harmonic transition-state theory on optB88-vdW//rev-vdW-DF2 run on reaction Ru(EtCp)2* → Ru(cyclo[C(CHCH3)CHCHCHCH])(EtCp)* + H* on Ru(0001) precovered with 10.1 H per nm², supercell area of 1.59 nm² (remark: the same calculation in rev-vdW-DF2 missed its lab check on clean surfaces' barriers; the search may have missed a lower arrangement of the layer; may be too fast, as any rise to the separated fragments isn't counted) finished: log10 of the forward rate constant in s⁻¹ (200 °C) = 7.5, log10 of the forward rate constant in s⁻¹ (300 °C) = 8.5, log10 of the forward rate constant in s⁻¹ (400 °C) = 9.2
harmonic transition-state theory on r2SCAN+rVV10//rev-vdW-DF2 run on Mo(C2H4)Cl4* dissociation into MoCl4* and C2H4* on Mo(110) (remark: the same calculation in rev-vdW-DF2 missed its lab check on barriers; no saddle was found on the path) finished: log10 of the forward rate constant in s⁻¹ (200 °C) = 7.2, log10 of the forward rate constant in s⁻¹ (300 °C) = 8.9, log10 of the forward rate constant in s⁻¹ (400 °C) = 10.1, log10 of the backward rate constant in s⁻¹ (300 °C, per site at unit coverages) = -1.5